Simulation summary

* aqueous reaction SiF3-NHSiH3 + F⁻ (Si–N cleavage, SiN_x cluster model), microsolvated by 6 extra waters, 1 mol/L etchant, associative route: PBE0-D3(BJ)/SMD//B3LYP-D4 (remark: this method missed its lab check; in ωB97M-V/SMD it lies below a neighboring minimum, so is no barrier from that side) Gibbs energy ΔG of the 2-fold H-transfer transition state TS4 referenced to the separate reactants at 25 °C -14.5 kJ mol⁻¹
* aqueous-phase silicon–nitrogen bond hydrolysis assisted by H2SO4 in silicon nitride modeled as the Si(NH2)2(OH)-NHSiH3 cluster, 3 more waters included explicitly, 1 mol dm⁻³ etchant with its components already associated, proceeds associatively: PBE0-D3(BJ)/SMD//B3LYP-D4 (remark: this method missed its lab check) relative Gibbs energy of TS4 (hydrogen transfer, 25 °C, separated reactants taken as zero) -62.8 kJ mol⁻¹, Gibbs free energy change from the separated reactants to the fourth intermediate (an adduct) at 25 °C -58.1 kJ mol⁻¹
* In–P bond oxidation in In(OH)2(H2O)-PH2 (InP cluster model) by aqueous H2O2, +1 explicit H2O, [etchant] = 1 M, multi-step oxidation mechanism: PBE0-D3(BJ)/SMD//B3LYP-D4 (remark: this method missed its lab check; includes the metal's uptake of water; the metal may hold too few waters) G_rel of the 4th TS (In–P bond-breaking step, 25 °C, separated reactants as reference) -261.8 kJ mol⁻¹, Gibbs free energy change from the separated reactants to the product complex at 25 °C -291.9 kJ mol⁻¹
* the aqueous cleavage of the Si-O bond of SiF3-OH by water (helped by H3PO4), 3 further explicit waters, etchant at 1 mol/L, associative path: PBE0-D3(BJ)/SMD//B3LYP-D4 (remark: this method missed its lab check) G_rel of the 4th TS (Si–O bond-breaking step, 25 °C, separated reactants as reference) 29.5 kJ mol⁻¹, Gibbs free energy change from the separated reactants to the product complex at 25 °C 3.3 kJ mol⁻¹
* reaction of Si(NH2)F2-NHSiH3 (Si3N4 cluster model) with two HF in water to break the Si–N bond, 3 more waters included explicitly, 1 mol dm⁻³ etchant with its components already associated, proceeds associatively: ωB97M-V/SMD//B3LYP-D4 (remark: this method missed its lab check; no saddle was found, so a constrained structure stands in for it) G_rel of the 4th TS (Si–N bond-breaking step, 25 °C, separated reactants as reference) -68.8 kJ mol⁻¹
* aqueous-phase silicon–nitrogen bond hydrolysis assisted by NH3 in silicon nitride modeled as the Si(NH2)F2-N(SiH3)2 cluster, microsolvated by 3 extra waters, 1 mol/L etchant, associative route: r2SCAN-D4/SMD//B3LYP-D4 (remark: this method missed its lab check) relative Gibbs energy of TS4 (Si-O bond forming, 25 °C, separated reactants = 0) -2.9 kJ mol⁻¹, Gibbs free energy change from the separated reactants to the fourth intermediate (an adduct) at 25 °C -30.8 kJ mol⁻¹, relative free energy ΔG of the adduct IM5 at 25 °C (separated reactants taken as zero) -43.4 kJ mol⁻¹, free energy of the sixth TS referenced to infinitely separated reactants (H transfer) at 25 °C -21.4 kJ mol⁻¹, free energy of the sixth intermediate, an adduct, with respect to the isolated reactants at 25 °C -23.4 kJ mol⁻¹, relative free energy of TS7 with respect to the isolated reactants (Si-N bond scission, at 25 °C) -14.6 kJ mol⁻¹
* the aqueous oxidation of the Si-H bond of SiF3-H by H2O2 with F⁻, 3 further explicit waters, etchant at 1 mol/L, its parts already together, multistep oxidation: PBE0-D3(BJ)/SMD//B3LYP-D4 (remark: this method missed its lab check) G(TS4) − G(separated reactants), Si-F forms, H transfer, 25 °C 22.2 kJ mol⁻¹, Gibbs free energy change from the separated reactants to the fourth intermediate (an adduct) at 25 °C 12.8 kJ mol⁻¹, Gibbs energy of the fifth transition state relative to the separated reactants (H-O forms, Si-H breaks and O-O breaks, 25 °C) 34.4 kJ/mol, Gibbs free energy change from the separated reactants to the product complex at 25 °C -476.5 kJ mol⁻¹